{"formula": "amorphous mixed oxide of indium, gallium and zinc in the atomic proportions 2:2:1", "case": "hydroxyl's H at interstitial H (charge -1; with two electrons trapped on metals)", "xc": "LAK on r²SCAN geometries", "remark": "such values missed their lab check, which had only other elements; a learned potential made the glass; some sites may ionize in a larger cell; some sites aren't minima in HSE06; some sites include a lasting rearrangement of the glass; most sites are probably less stable than at charge +1", "avg. absolute ²H QCC (C_Q, 32 sites) [MHz]": 0.235, "smallest ²H NMR quadrupolar coupling magnitude C_Q in a set of 32 sites [MHz]": 0.110, "²H C_Q magnitude (max. of 32 sites) [MHz]": 0.311, "²H C_Q magnitude std. dev. (1σ, 32 sites) [MHz]": 0.044, "size of the quadrupole coupling C_Q of ²H (mean over the 4 sites where its O is bonded to 2 In) [MHz]": 0.244, "mean magnitude of the ²H quadrupolar coupling constant C_Q over the 4 sites whose O is bonded to 2 In and 1 Ga [MHz]": 0.248}
{"formula": "amorphous mixed oxide of indium, gallium and zinc in the atomic proportions 1:1:2", "case": "hydroxyl's H at an O vacancy holding two H (charge +2)", "xc": "LAK on r²SCAN geometries", "remark": "such values missed their lab check, which had only other elements; a learned potential made the glass; some sites include a lasting rearrangement of the glass", "avg. absolute ²H QCC (C_Q, 5 sites) [MHz]": 0.244, "smallest ²H NMR quadrupolar coupling magnitude C_Q in a set of 5 sites [MHz]": 0.201, "²H C_Q magnitude (max. of 5 sites) [MHz]": 0.300, "²H C_Q magnitude std. dev. (1σ, 5 sites) [MHz]": 0.043}
{"formula": "amorphous mixed oxide of indium, gallium and zinc in the atomic proportions 2:1:1", "case": "hydroxyl's H at an O vacancy holding two H (charge +2)", "xc": "HSE06 on r²SCAN geometries", "remark": "such values missed their lab check, which had only other elements; a learned potential made the glass; some sites include a lasting rearrangement of the glass", "avg. absolute ²H QCC (C_Q, 7 sites) [MHz]": 0.235, "smallest ²H NMR quadrupolar coupling magnitude C_Q in a set of 7 sites [MHz]": 0.177, "²H C_Q magnitude (max. of 7 sites) [MHz]": 0.292, "²H C_Q magnitude std. dev. (1σ, 7 sites) [MHz]": 0.043}
{"formula": "amorphous mixed oxide of indium, gallium and zinc in the atomic proportions 3:1:1", "case": "H on metal at interstitial H (charge -1)", "xc": "LAK on r²SCAN geometries", "remark": "such values missed their lab check, which had only other elements; a learned potential made the glass; most sites include a lasting rearrangement of the glass; most sites probably have a lower form", "avg. absolute ²H QCC (C_Q, 16 sites) [MHz]": 0.056, "smallest ²H NMR quadrupolar coupling magnitude C_Q in a set of 16 sites [MHz]": 0.035, "²H C_Q magnitude (max. of 16 sites) [MHz]": 0.107, "²H C_Q magnitude std. dev. (1σ, 16 sites) [MHz]": 0.020, "size of the quadrupole coupling C_Q of ²H (mean over the 7 sites where it's bonded to 2 In) [MHz]": 0.048, "size of the quadrupole coupling C_Q of ²H (mean over the 3 sites where it's bonded to 1 In and 1 Ga) [MHz]": 0.076}